Computed values

a learned potential, on a structure that the potential relaxed and DFT didn't gives GdBC2 (P42/mbc) a volume of the MLFF-optimized structure without DFT optimization of 10.31 A^3/atom, a formation energy from a machine-learning potential on its own relaxed structure without DFT relaxation of -0.246 eV/atom and a MLP-predicted formation energy with respect to competing phases for a structure relaxed by the MLP only, without DFT of 219 meV/atom.